Simulation summary

[B3LYP-D4/C-PCM with 12 explicit outer waters] [TaO(C3H7NO2)(OH)3(H2O)] (solvent: water), octahedral, singlet, ligand bound by 1 carboxyl O, protonated at amine N; ligand, in any protonation state: L-alaninate: mean Ta–O_carboxyl distance = 2.161 Å, ⟨r(Ta–O_oxo)⟩ = 1.791 Å, mean Ta–O(hydroxo) distance = 1.983 Å, mean Ta–O(H2O) bond length = 2.411 Å, total number of HBs donated to the outer solvating waters = 5, number of hydrogen bonds donated to the solute by outer-shell water molecules = 5
[B3LYP-D4/C-PCM with 12 explicit outer waters] [TaO(C2H4NO2)(OH)2(H2O)] (solvent: water), octahedral, singlet, ligand bound by 1 amine N and 1 carboxyl O; ligand, in any protonation state: glycinate: mean Ta–O_carboxyl distance = 2.089 Å, mean Ta–N_amine distance = 2.313 Å, ⟨r(Ta–O_oxo)⟩ = 1.799 Å, mean Ta–O(hydroxo) distance = 1.936 Å, mean Ta–O(H2O) bond length = 2.303 Å, total number of HBs donated to the outer solvating waters = 4